DFT results

| compound | space group | system | method | result |
|---|---|---|---|---|
| In2AlSbAs2 | P3m1 | +0.8% biaxial strain in the (0001) plane | DFT-PBEsol | lowest Γ-point phonon frequency excluding acoustic modes (imaginary reported as negative) 28.81 cm^-1 |
| VNbC2 | Fd-3m | - | DFT-PBEsol | D(E) averaged from about 0.4 eV below to about 0.4 eV above EF 0.465 states/eV per atom |